## α-quartz SiO2(0001) with 9.7 geminal silanols per nm², after replacing 6.3 OH per nm² by Cl, 1.44 nm² cell
RPBE//r²SCAN+rVV10 results
shift of the vacuum level from the unmodified surface, relative to the potential deep in the slab: 0.46 eV

## hydroxylated β-Ga2O3(010) (5.8 terminal and 5.8 bridging OH/nm²) after adsorption of 0.7 HCl/nm², 1.37 nm² supercell
RPBE//r²SCAN+rVV10 results
shift of the vacuum level from the unmodified surface, relative to the potential deep in the slab: 0.27 eV

## Br/Ge(100), coverage 3.1 Br nm⁻², adsorbed on the clean p(2×2) buckled-dimer reconstruction, 1.28 nm² supercell
HSE06//r²SCAN+rVV10 results
remark: r2SCAN+rVV10 missed its lab check on level shifts
shift of the vacuum level from the unmodified surface, relative to the potential deep in the slab: 0.81 eV

## (2×1) Si(100) with H on every dimer atom, one each, plus 2.5 adsorbed HF per nm², 1.18 nm² supercell
rev-vdW-DF2//r²SCAN+rVV10 results
remark: a rebuilt layer, which a real surface needn't reach; r2SCAN+rVV10 missed its lab check on level shifts
shift of the vacuum level from the unmodified surface, relative to the potential deep in the slab: 0.31 eV

## single layer of MoS2 in which 11.5 S per nm² have been exchanged for F, 1.40 nm² supercell
rev-vdW-DF2//r²SCAN+rVV10 results
shift of the vacuum level from the unmodified surface, relative to the potential deep in the slab: -0.42 eV

## hydroxyl-terminated monoclinic HfO2(001) with 7.6 bridging OH/nm², loaded with 7.6 HCl/nm², 1.05 nm² supercell
r²SCAN+rVV10 results
shift of the vacuum level from the unmodified surface, relative to the potential deep in the slab: 1.32 eV

## AlN(10-10), with one F on each top Al and one H on each top N, after adsorbing 6.5 HF per nm², 0.93 nm² supercell
HSE06//r²SCAN+rVV10 results
remark: a rebuilt layer, which a real surface needn't reach
shift of the vacuum level from the unmodified surface, relative to the potential deep in the slab: -0.73 eV

## HF-adsorbed anatase TiO2(101) (2.6 HF/nm², initially bare), 1.16 nm² supercell
r²SCAN+rVV10 results
shift of the vacuum level from the unmodified surface, relative to the potential deep in the slab: 0.07 eV

## initially clean w-ZnO(10-10) after exchanging 6.0 O per nm² for 2 Cl each, 1.34 nm² supercell
HSE06//r²SCAN+rVV10 results
shift of the vacuum level from the unmodified surface, relative to the potential deep in the slab: 1.46 eV

## hydroxylated m-ZrO2(-111) (4.5 bridging OH nm⁻²) after exchange of 0.8 OH nm⁻² for Br, 1.33 nm² supercell
HSE06//r²SCAN+rVV10 results
shift of the vacuum level from the unmodified surface, relative to the potential deep in the slab: 0.40 eV

## Si0.5Ge0.5(100)-(2×1) with one Cl on each dimer atom, after exchanging 6.5 Cl per nm² for F, 1.23 nm² supercell
r²SCAN+rVV10 results
remark: a rebuilt layer, which a real surface needn't reach; one random arrangement of the alloy; this method missed its lab check on level shifts
shift of the vacuum level from the unmodified surface, relative to the potential deep in the slab: -0.48 eV

## initially bare C-type (bixbyite) Y2O3(111) after HCl adsorption to a surface coverage of 3.1 per square nanometer, 1.94 nm² supercell
RPBE//r²SCAN+rVV10 results
remark: a rebuilt layer, which a real surface needn't reach
shift of the vacuum level from the unmodified surface, relative to the potential deep in the slab: 0.26 eV

## HF-treated amorphous InGaZnO4 (bare before treatment, 1.7 HF/nm² adsorbed), 1.16 nm² supercell
RPBE//r²SCAN+rVV10 results
remark: a rebuilt layer, which a real surface needn't reach; one patch of a glass that a learned potential made
shift of the vacuum level from the unmodified surface, relative to the potential deep in the slab: -0.46 eV

## InP(110) (initially clean) + 6.1 HCl(ads) per nm², 1.47 nm² supercell
rev-vdW-DF2//r²SCAN+rVV10 results
remark: a rebuilt layer, which a real surface needn't reach; r2SCAN+rVV10 missed its lab check on level shifts
shift of the vacuum level from the unmodified surface, relative to the potential deep in the slab: 0.86 eV

## amorphous Si3N4 with NH2 and NH (rearranged, 1.7 NH2/nm² replaced by F), 1.16 nm² supercell
HSE06//r²SCAN+rVV10 results
remark: one patch of a glass that a learned potential made
shift of the vacuum level from the unmodified surface, relative to the potential deep in the slab: 0.44 eV

## restructured a-Al2O3 with OH groups after adsorption of 1.8 HF molecules per nm², 1.11 nm² supercell
r²SCAN+rVV10 results
remark: a rebuilt layer, which a real surface needn't reach; one patch of a glass that a learned potential made
shift of the vacuum level from the unmodified surface, relative to the potential deep in the slab: -0.04 eV